Task: estimate the r2SCAN+rVV10 with HSE06 band edges result for a missing cesium atom in Cs$_2$InP$_2$Rb (Ibam) (remark: further charges may be stable).
Answer: number of unpaired spins in charge state 0 1 and number of unpaired spins in charge state -1 0.00

Task: estimate the r2SCAN result for the (0001) surface of HfTiAs2 (P63mc) (ending in half a plane of Ti over As).
Answer: surface energy γ̄ (mean of top and bottom surfaces) 2.03 J/m^2 and mean direction-averaged surface stress (tensile positive) -0.6 N/m